At the PBEsol on HSE06 geometries level, a Pd$_{Hf}$ center in m-hafnium dioxide (charge -1, spin 1/2, about C1 symmetry, nucleus: O with 3 Hf at 2.07 to 2.18 Å and 1 Pd at 2.24 Å, 2.24 Å from the atom with the most spin) shows a ¹⁷O A$_{iso}$ of -67.3 MHz, an anisotropic ¹⁷O hyperfine coupling constant b (A∥ = a + 2b) of -16.5 MHz, an oxygen-17 quadrupole coupling constant (QCC) of -2.36 MHz and a Voronoi atomic spin population ρ of 0.112 electrons.
At the DFT-HSE06 level, the Ge$_{Al}$–Ga$_{Al}$ complex in α-aluminium oxide (charge 0, spin 1/2, about C3 symmetry, nucleus: O with 3 Al at 1.83 to 1.96 Å and 1 Ge at 1.97 Å, 1.97 Å from the atom with the most spin, mean of 3 alike) (remark: this charge is never the stable one) shows a ¹⁷O A$_{iso}$ of -134 MHz, an anisotropic ¹⁷O hyperfine coupling constant b (A∥ = a + 2b) of -20.0 MHz, an oxygen-17 quadrupole coupling constant (QCC) of 2.57 MHz, a nuclear quadrupole coupling asymmetry η of 0.67, a Voronoi atomic spin population ρ of 0.119 electrons and an atomic s spin population ρ$_{s}$ (PAW sphere) of 0.015 electrons.